Simulation summary

At the r2SCAN with spin-orbit coupling level, MgYCaLiS4 (P2/m, No. 10) shows a share of Rashba's pattern in the conduction edge's spins in r2SCAN of 0.00 % and a valley splitting of the valence edge in r2SCAN of 0.000 meV. According to r2SCAN with spin-orbit coupling, BiInF8 (C2/m) has a share of Rashba's pattern in the conduction edge's spins in r2SCAN of 0.00 % and a valley splitting of the valence edge in r2SCAN of 0.000 meV.